C in Fd-3m, Hg on C's site, charge +1, spin 3/2, about Td symmetry | r2SCAN on HSE06 geometries | net spin on all the C atoms: 2.64 electrons | net spin on all the Hg atoms: 0.36 electrons